Computed values

crystal	system	method	remark	result
step in which adsorbed CH3C(C)CHC(CH)CH3 and adsorbed O react to give adsorbed CH3C(CH)CHC(C)CH2 and adsorbed OH on Ru(10-15)	-	harmonic transition-state theory on RPBE//rev-vdW-DF2	-	log10 of the forward rate constant in site⁻¹ s⁻¹ at 200 °C and unit coverages 0.0; log10 of the forward rate constant in site⁻¹ s⁻¹ at 300 °C and unit coverages 2.3; log10 of the forward rate constant in site⁻¹ s⁻¹ at 400 °C and unit coverages 3.8; lg(k_rev/s⁻¹) at 300 °C, site-normalised, unit coverages 0.3
*CH3N(CH2)CH3 → *CH3N(CH2)CH2 + *H on the Al/Rh-terminated RhAl(110) facet	-	harmonic transition-state theory on RPBE//rev-vdW-DF2	-	200 °C forward rate constant, log10(k/s⁻¹) 4.5; 300 °C forward rate constant, log10(k/s⁻¹) 5.9; 400 °C forward rate constant, log10(k/s⁻¹) 7.0; lg(k_rev/s⁻¹) at 300 °C, site-normalised, unit coverages 6.2
elementary step N(CH3)2* + * → CH3NCH2* + H* on RuAl(100) with Al termination	-	harmonic transition-state theory on optB88-vdW//rev-vdW-DF2	the same calculation in rev-vdW-DF2 missed its lab check on barriers	200 °C forward rate constant, log10(k/s⁻¹) 2.5; 300 °C forward rate constant, log10(k/s⁻¹) 4.5; 400 °C forward rate constant, log10(k/s⁻¹) 5.8; lg(k_rev/s⁻¹) at 300 °C, site-normalised, unit coverages 6.4
the reaction NH3* → NH2* + H* on Mo(110) precovered with 1.1 PhEt per nm²	1.75 nm² cell, PhEt: ethylbenzene	harmonic transition-state theory on RPBE//rev-vdW-DF2	-	200 °C forward rate constant, log10(k/s⁻¹) 4.1; 300 °C forward rate constant, log10(k/s⁻¹) 5.5; 400 °C forward rate constant, log10(k/s⁻¹) 6.5; lg(k_rev/s⁻¹) at 300 °C, site-normalised, unit coverages -0.6
dissociation of adsorbed Ta(CH3) into adsorbed Ta and adsorbed CH3 on the Si-terminated TaSi2(10-12) surface	-	harmonic transition-state theory on r²SCAN+rVV10//rev-vdW-DF2	the same calculation in rev-vdW-DF2 missed its lab check on barriers; an earlier saddle may be higher; no saddle, and the path may rise further	200 °C forward rate constant, log10(k/s⁻¹) 5.7; 300 °C forward rate constant, log10(k/s⁻¹) 6.7; 400 °C forward rate constant, log10(k/s⁻¹) 7.4; lg(k_rev/s⁻¹) at 300 °C, site-normalised, unit coverages 12.3
the reaction HI* + O* → OH* + I* on Si-terminated tetragonal MoSi2(112)	-	harmonic transition-state theory on rev-vdW-DF2	this method missed its lab check on barriers; the surface itself rearranges	log10 of the forward rate constant in site⁻¹ s⁻¹ at 200 °C and unit coverages 12.2; log10 of the forward rate constant in site⁻¹ s⁻¹ at 300 °C and unit coverages 12.1; log10 of the forward rate constant in site⁻¹ s⁻¹ at 400 °C and unit coverages 12.0; lg(k_rev/s⁻¹) at 300 °C, site-normalised, unit coverages -1.7
reaction Ir(C2H4)2(Cp)* → Ir(cyclo[CCHCHCHCH])(C2H4)2* + H* on Ir(111)	-	harmonic transition-state theory on optB88-vdW//rev-vdW-DF2	the same calculation in rev-vdW-DF2 missed its lab check on barriers; the barrier may be too low, as DFT didn't follow the whole path; no saddle, as the path falls straight to the products	200 °C forward rate constant, log10(k/s⁻¹) 12.4; 300 °C forward rate constant, log10(k/s⁻¹) 12.5; 400 °C forward rate constant, log10(k/s⁻¹) 12.7; lg(k_rev/s⁻¹) at 300 °C, site-normalised, unit coverages -9.8; log10 of the reaction probability per incident gas molecule at 300 °C 0.0
reaction cyclo[C(C)CCHCHCH]* → cyclo[CCCHCHCH]* + C* on Al/Ni-terminated NiAl(110)	-	harmonic transition-state theory on RPBE//rev-vdW-DF2	-	200 °C forward rate constant, log10(k/s⁻¹) 4.5; 300 °C forward rate constant, log10(k/s⁻¹) 6.0; 400 °C forward rate constant, log10(k/s⁻¹) 7.1; lg(k_rev/s⁻¹) at 300 °C, site-normalised, unit coverages 6.3
the reaction Zr(N(CH3)2)4* → Zr(N(CH3)2)3* + N(CH3)2* on Si-terminated ZrSi2(021) (axes c < a < b)	-	harmonic transition-state theory on RPBE//rev-vdW-DF2	the reactant is unbound in this method, so this means little	200 °C forward rate constant, log10(k/s⁻¹) 11.5; 300 °C forward rate constant, log10(k/s⁻¹) 11.8; 400 °C forward rate constant, log10(k/s⁻¹) 12.0
reaction Si2H6* → 2 SiH3* on Si-terminated NiSi2(111) precovered with 3.3 acac per nm²	1.54 nm² cell, acac: acetylacetonate	harmonic transition-state theory on RPBE//rev-vdW-DF2	-	200 °C forward rate constant, log10(k/s⁻¹) -15.5; 300 °C forward rate constant, log10(k/s⁻¹) -11.0; 400 °C forward rate constant, log10(k/s⁻¹) -7.9; lg(k_rev/s⁻¹) at 300 °C, site-normalised, unit coverages -6.6; log10 of the reactive sticking probability at 300 °C, assuming no blocking by the layer -25.9
reaction Rh(acac)3* + O* → Rh(CH3C(O)CHC(CH2)O)(acac)2* + OH* on Rh(111) precovered with 5.1 O per nm²	1.57 nm² cell, acac: acetylacetonate	harmonic transition-state theory on rev-vdW-DF2	this method missed its lab check on clean surfaces' barriers; may be too fast, as any rise to the separated fragments isn't counted	log10 of the forward rate constant in site⁻¹ s⁻¹ at 200 °C and unit coverages 0.9; log10 of the forward rate constant in site⁻¹ s⁻¹ at 300 °C and unit coverages 3.1; log10 of the forward rate constant in site⁻¹ s⁻¹ at 400 °C and unit coverages 4.7
the reaction SiH4* → SiH3* + H* on Si-terminated C54-TiSi2(111) precovered with 17.6 Ti per nm²	1.36 nm² cell	harmonic transition-state theory on r²SCAN+rVV10//rev-vdW-DF2	the same calculation in rev-vdW-DF2 missed its lab check on clean surfaces' barriers; may include the slab's own magnetism; an adsorbed state may be short-lived; it may split as it lands; the program warned about an electronic state; the saddle is mainly another motion than the bond's breaking	200 °C forward rate constant, log10(k/s⁻¹) 12.0; 300 °C forward rate constant, log10(k/s⁻¹) 12.0; 400 °C forward rate constant, log10(k/s⁻¹) 12.0
decomposition Al(C2H5)F2* → Al(C2H5)F* + F* over Al-terminated γ-TiAl(110)	-	harmonic transition-state theory on optB88-vdW//rev-vdW-DF2	the same calculation in rev-vdW-DF2 missed its lab check on barriers	200 °C forward rate constant, log10(k/s⁻¹) 6.6; 300 °C forward rate constant, log10(k/s⁻¹) 7.8; 400 °C forward rate constant, log10(k/s⁻¹) 8.6; lg(k_rev/s⁻¹) at 300 °C, site-normalised, unit coverages 11.3; log10 of the reaction probability per incident gas molecule at 300 °C 0.0
*SiClI2 → *SiI2 + *Cl on the Co/Si-terminated CoSi(100) facet	-	harmonic transition-state theory on rev-vdW-DF2	this method missed its lab check on barriers	200 °C forward rate constant, log10(k/s⁻¹) 8.7; 300 °C forward rate constant, log10(k/s⁻¹) 9.4; 400 °C forward rate constant, log10(k/s⁻¹) 9.8; lg(k_rev/s⁻¹) at 300 °C, site-normalised, unit coverages 7.7
reaction SiF* → F* + Si* on Si/Ti-terminated Ti5Si3(0001)	-	harmonic transition-state theory on optB88-vdW//rev-vdW-DF2	the same calculation in rev-vdW-DF2 missed its lab check on barriers; the program warned about an electronic state	200 °C forward rate constant, log10(k/s⁻¹) 11.3; 300 °C forward rate constant, log10(k/s⁻¹) 11.5; 400 °C forward rate constant, log10(k/s⁻¹) 11.6; lg(k_rev/s⁻¹) at 300 °C, site-normalised, unit coverages 1.1
HCHO* → HCO* + H* on the Si-terminated tetragonal WSi2(112) surface	-	harmonic transition-state theory on RPBE//rev-vdW-DF2	-	200 °C forward rate constant, log10(k/s⁻¹) 1.0; 300 °C forward rate constant, log10(k/s⁻¹) 3.1; 400 °C forward rate constant, log10(k/s⁻¹) 4.6; lg(k_rev/s⁻¹) at 300 °C, site-normalised, unit coverages 4.7; log10 of the reaction probability per incident gas molecule at 300 °C -3.9